CuNiZr (I4mm, tetragonal) by r²SCAN => DOS(E_F) 0.42 per eV per atom
Ti6AlSb (Amm2) by r²SCAN => DOS(E_F) 0.49 per eV per atom
SrHfCu10 (Pmmm) by r²SCAN => DOS(E_F) 0.46 per eV per atom
Ga2La3Ge2 (C2/m, monoclinic) by r²SCAN => DOS(E_F) 0.53 per eV per atom
BiIn3Hf12 (P4/mmm, tetragonal) by r²SCAN => DOS(E_F) 0.62 per eV per atom
Pd2Mg4Y (P4_2/mnm, tetragonal) by r²SCAN => DOS(E_F) 0.50 per eV per atom
MgPd5As (P4/mmm) by r²SCAN => DOS(E_F) 0.26 per eV per atom
AlNbSc2B8 (P6/mmm, hexagonal) by r²SCAN => DOS(E_F) 0.18 per eV per atom
Ga3CuHf4 (Pmm2, orthorhombic) by r²SCAN => DOS(E_F) 0.69 per eV per atom
Sc2Zn6Sn3 (P-62m) by r²SCAN => DOS(E_F) 0.22 per eV per atom
Fe2Ni6Ir (C2/m) by r²SCAN => DOS(E_F) 0.78 per eV per atom
In3TaZr4 (I4/mmm, tetragonal) by r²SCAN => DOS(E_F) 0.33 per eV per atom